With r2SCAN+rVV10, we obtain for an isolated slab with 5 metal-atom layers built from bulk P21/c Hf0.5Zr0.5O2 in the (111) orientation (Hf/Zr alternating plane by plane, after adsorption of 3 NH3 per side per 49 Å² cell) (remark: not checked against measurements; sensitive to the arrangement of H) an abs(E_vac(top face) − E_vac(bottom face)) of 0.60 eV and an ionisation energy change ΔIE from the bare film (bulk band-edge reference, two-face average) of -2.49 eV. Calculations on an isolated slab with 6 metal-atom layers built from bulk P21/c ZrO2 in the (010) orientation (H2O coverage of 1 per 27 Å² on each side) with PBEsol on r2SCAN+rVV10 geometries (remark: not checked against measurements; sensitive to the arrangement of H) yield an abs(E_vac(top face) − E_vac(bottom face)) of 0.26 eV.